{"compound": "an O vacancy near the interface of SiO2 on the polar faces of 4H-SiC (model 3)", "system": "0.8 Å into the amorphous SiO2 from interface 1, the Si face, (0001), of 4H-SiC against SiO2", "method": "hybrid DFT (HSE06)", "remark": "one site in one model; one charge is only metastable; this method missed its lab check", "defect level (+2/0) above E_V of 4H-SiC [eV]": -0.22, "defect level (+1/0) above E_V of 4H-SiC [eV]": -1.09}